First-principles data

(N2H6)(BF4)2 [P-1] by r2SCAN+rVV10 => fluorine 2p occupation number per atom 5.6, barycentre of the filled part of the F 2p band referenced to the valence band edge Ev -1.85 eV
lithium vanadium fluoride Li₃V₂F₈ [P2₁/c] by r2SCAN+U => mean Bader atomic volume of lithium 3.0 Å^3, mean Bader atomic volume of vanadium 8.9 Å^3, mean Bader atomic volume of fluorine 14.0 Å^3